Simulation summary

DFT (PBE) predicts that the (10-10) surface plane of 2H-AlP (10.0 Å film) has an ionization potential (IP) of 5.71 eV.
SCAN predicts that the (010) surface plane of ordered Hf0.5Ti0.5O2 [No. 11] (7.3 Å film) (remark: doubtful: the cells may differ in a second way, such as a distortion that only some of them made, so their differences needn't come from the stated change) has an ionization potential (IP) of 7.76 eV.
HSE06@PBE predicts that the (100) surface plane of polar orthorhombic HfO2 [No. 29] (7.8 Å film) has an ionization potential (IP) of 8.48 eV.
PBE+D3(BJ) gives the (110) surface of chalcopyrite CuAlSe2 [I-42d] (7.9 Å film) an ionization potential (IP) of 5.31 eV.
DFT (PBE) predicts that the (010) surface plane of sinoite (N2OSi2) (8.3 Å film) has an ionization potential (IP) of 6.55 eV.
DFT (PBEsol) predicts that the (11-20) surface plane of GaInO4Zn [No. 160] (8.3 Å film) has an ionization potential (IP) of 6.11 eV.
rev-vdW-DF2 predicts that a two-dimensional structure of Ga6S2SeTe3 (remark: doubtful) has an ionization potential (IP) of 5.50 eV.
LAK predicts that the (100) surface plane of ordered Hf0.5Zr0.5O2 [No. 59] (7.1 Å film) has an ionization potential (IP) of 6.16 eV.
DFT (PBE) gives a (11-20)-cut slab of InN (about 7 Å thick, with Sc for the outermost In) an ionization potential (IP) of 3.76 eV.
HSEsol predicts that the (0001) surface plane of α-quartz O2Si (9.1 Å film) has an ionization potential (IP) of 9.66 eV. As measured, O2Si (amorphous) has an ionisation energy of 9.4 eV.
DFT (PBE) predicts that the (0001) surface of ilmenite CdSnO3 [R-3] (5.0 Å film) has an ionization potential (IP) of 6.02 eV.
DFT (LDA) predicts that the (11-20) surface plane of AlAsGaN [No. 160] (5.3 Å film) has an ionization potential (IP) of 5.05 eV.